DFT results

CsCuBi2S4 (space group Cmcm), Cl substituting for S (next to 2 Cu), 12.5% Cl by r2SCAN+rVV10 (remark: doubtful: the moment doesn't fit the electron count, so bands are partly filled on this k-mesh) -> net spin moment of the cell 0.837 μB, largest spin moment on one atom 0.183 μB
tetragonal MgAl$_{2}$Se$_{4}$ (space group No. 121), point defect Sb$_{\mathrm{Se}}$, 1 in every 20 substituted by r2SCAN+D4 -> net spin moment of the cell 1 μB, largest spin moment on one atom 0.348 μB